[r2SCAN meta-GGA] magnesium aluminate spinel (space group #227), Mg-site Ta (Ta_Mg): shortest Ta–O bond length, q = +2 = 1.93 angstrom, Ta dopant offset from the lattice site at q = +2 = 0.01 angstrom, shortest Ta–O bond length, q = +1 = 2.02 angstrom, Ta dopant offset from the lattice site at q = +1 = 0.01 angstrom, shortest Ta–O bond length, q = 0 = 1.99 angstrom, Ta dopant offset from the lattice site at q = 0 = 0.37 angstrom